[rev-vdW-DF2] α-cristobalite SiO₂(101) slab bearing 4.9 single silanols (≡Si-OH) per square nanometer of surface, band of the Si-O stretch of O bonded to In and Si (one mode per cell) at the reacting site after the step In-O-H* + HfCl4 → In-O-HfCl3* + HCl (earlier: InMe3 binds at O-H and loses Me as CH4, then H2O replaces the grafted group's Me with OH, releasing CH4 (twice)), 1.6 nm² surface cell (remark: not checked against measurements; the product may have lower forms): infrared band strength per cell for out-of-plane polarisation = 170 km/mol